formula	symmetry	system	functional	remark	top optical phonon [cm⁻¹]
rutile niobium dioxide	-	at a pressure of 2.5 GPa	PET-OMat-S (machine-learned potential)	without LO-TO splitting	694
InGaS2	R3m	uniaxial strain ∥ [0001]: -1%	rVV10	without LO-TO splitting	316
Ir3Ni	R-3m	-	MACE-MPA-0 (machine-learned potential)	without LO-TO splitting	225
SnSiC	P-3m1	uniaxial strain ∥ [1-100]: +1.5%	DFT-HSE06	without LO-TO splitting	887
PtRh2Cu	Cmmm	-	DFT-r2SCAN	without LO-TO splitting	248
HgZn3Se4	P-43m	lattice parameters set to HgZn3S4 values	DFT-r2SCAN	without LO-TO splitting	272
Be2Zn3SSe4	R3m	-	DFT-PBEsol	without LO-TO splitting	546
Sr2BiF2	I4/mmm	-	DFT-r2SCAN	without LO-TO splitting	303
ZnSiAs2	R3m	at 4.5 GPa	DFT-PBEsol	without LO-TO splitting	449
Sr2SeI2	P-3m1	lattice parameters set to Sr2TeI2 values	vdW-DF2	without LO-TO splitting	142
Si4GeSn3	Pmm2	-	DFT-r2SCAN	without LO-TO splitting	429
GeV2C2Sn	P3m1	lattice parameters set to GeSi2C2Sn values	DFT-PBEsol	without LO-TO splitting	684